Simulation summary

According to ωB97M-V//r²SCAN+rVV10, the reaction H* + H* → H2(g) (recombinative desorption) at two bonded surface atoms (Ga-H and As-H) on otherwise clean GaAs(110) under −1.5% in-plane strain (surface cell area 1.31 nm²) (remark: r2SCAN+rVV10 missed its lab check on barriers; a higher saddle may lie on the way) has an E_a of 1.62 eV and an activation energy of the reverse reaction starting from the adsorbed products of 1.52 eV.